Computed values

TlV2Cl8 (C2/m) / r2SCAN (remark: the magnetic order is undecided) / largest atomic moment 1.28 μB / magnetisation 0.10 T / size of the spin polarisation at Fermi level 100 % / lead of parallel spins over the best other order 2 meV per magnetic atom
BiCu7O12 (Im-3) / r2SCAN+U / largest atomic moment 0.86 μB / magnetisation 0.00 T